r²SCAN gives aluminum incorporated on the iron sublattice (Al_Fe) (next to 8 Fe) in D03 Fe3Ge (substitution level 1/24) a unit-cell parameter a of 5.773 angstrom, an average of the 8 shortest interatomic distances from the doping site of 2.479 angstrom and a volume change per atom of 1.089 %.

r²SCAN gives MgMnP in P4/nmm a unit-cell parameter a of 3.711 angstrom and a unit cell dimension c of 6.321 angstrom.

GGA-PBEsol gives Te substituting for Zn in Zn2SiO4 in I-42d (1 in 8) a unit-cell parameter a of 7.251 angstrom, a unit cell dimension c of 6.369 angstrom and a volume change per atom of 5.645 %.

r²SCAN predicts that Zr substituting for Sr in SrZn5 in P6/mmm (1 in 6) has a unit-cell parameter a of 5.410 angstrom, a unit cell dimension c of 4.182 angstrom, an average of the 18 shortest interatomic distances from the doping site of 3.228 angstrom and a volume change per atom of -2.933 %.